First-principles data

NbRhNi$_{4}$ in F$\bar{4}$3m, cubic; DFT-PBEsol; volume 12 Å3/atom
RuCuP in F$\bar{4}$3m, cubic, lattice parameters set to RuPdP values; BLYP; calculated VBM–CBM gap 0.0 eV
Ca$_{4}$CdCuO$_{6}$ in C2/m, monoclinic; AM05+U; calculated VBM–CBM gap 0.9 eV
BaCdS2 in R-3m; PET-OMat-S (machine-learned potential); ΔE$_{f}$ -1.2 eV atom⁻¹
LiInSnTe$_{3}$Se in P1, triclinic; DFT-PBEsol; hole eff. mass (directional harmonic avg.) 0.257 mₑ; shear modulus (VRH average) 12.19 GPa; VRH-averaged elastic modulus E 30.93 GPa; isotropic Poisson ratio (VRH) 0.269; polycrystalline longitudinal sound velocity 2.710 km/s
AlSb in P4$_{2}$/mnm, tetragonal; DFT-r2SCAN; D$_{calc}$ 3.987 g/cm3; mean nearest-neighbour distance 2.661 Å; cell parameter a 7.519 Å; lattice parameter c 4.383 Å; minimum distance from Al to any other atom 2.661 Å; vs expt.: AlSb (zincblende, F-43m): density = 4.22 g/cm³
RhPdZnAl in P4mm, tetragonal, under 12 GPa pressure; HISS; volume 13 Å3/atom
Mg$_{2}$CdZnTe$_{4}$ in I$\bar{4}$, tetragonal; DFT-HSE06; calculated E$_{g}$ (direct) 2.521 eV
CaThI$_{6}$ in C2/m, monoclinic; PET-MAD-S 1.6+D3(BJ) (machine-learned potential); shear modulus (VRH average) 7.80 GPa; VRH-averaged elastic modulus E 19.07 GPa; isotropic Poisson ratio (VRH) 0.222
MgY$_{2}$Rh in P4/mmm, tetragonal; MACE-MPA-0 (machine-learned potential); lowest optical phonon frequency at Γ (imaginary shown as negative) 76.73 cm-1
Rh4NiPtAl6 in I4/mmm; PET-OMat-S (machine-learned potential); volume 14 Å3/atom
BeZn$_{4}$Se$_{5}$ in R3m, rhombohedral; DFT-HSE06; calculated E$_{g}$ (direct) 2.755 eV